Computed values

[HISS] NaRhS2 [R-3m], neutral S vacancy, 28-atom cell: calculated largest spacing between adjacent energy levels near the Fermi level = 1.581 eV, calculated energy gap between occupied and unoccupied states = 1.581 eV
[hybrid DFT (HSE06)] Cd8Se5Te3 [Pm], Cl substituting for Se (site 1 of 5), 1 in 10: calculated largest spacing between adjacent energy levels near the Fermi level = 0.991 eV, calculated energy gap between occupied and unoccupied states = 0.000 eV
[DFT-LDA] ordered In0.5Ga0.5P [#8]: calculated largest spacing between adjacent energy levels near the Fermi level = 0.730 eV, calculated energy gap between occupied and unoccupied states = 0.730 eV [experiment: In0.5Ga0.5P (phase not stated): band gap = 1.83 eV (p-type)]
[hybrid DFT (HSE06)] MgNa2H4Se2O10 [#2], point defect Cd_Na, on 1 of 4 sublattice sites (remark: doubtful: the cell isn't fully relaxed): calculated largest spacing between adjacent energy levels near the Fermi level = 2.124 eV, calculated energy gap between occupied and unoccupied states = 2.124 eV, total spin moment per cell = 1 Bohr magnetons, largest local magnetic moment (spin contribution) = 0.440 Bohr magnetons
[HISS] β-PbO2 [P42/mnm]: calculated largest spacing between adjacent energy levels near the Fermi level = 0.605 eV, calculated energy gap between occupied and unoccupied states = 0.605 eV [experiment: optical gap = 1.7 eV (β)]
[hybrid DFT (HSE06)] rutile SnO2 [#136], point defect Au_Sn, x_Au = 25% (remark: doubtful): calculated largest spacing between adjacent energy levels near the Fermi level = 0.571 eV [experiment: undoped SnO2 (tetragonal, P42/mnm): band gap = 3.6 eV]
[HLE16] yttrium scandium indium nitride (YSc2In3N6) [#123]: calculated largest spacing between adjacent energy levels near the Fermi level = 0.799 eV, calculated energy gap between occupied and unoccupied states = 0.799 eV
[HSE12s] barium nickel oxide (Ba3NiO4) [#167]: calculated largest spacing between adjacent energy levels near the Fermi level = 3.981 eV, calculated energy gap between occupied and unoccupied states = 3.981 eV, largest local magnetic moment (spin contribution) = 1.657 Bohr magnetons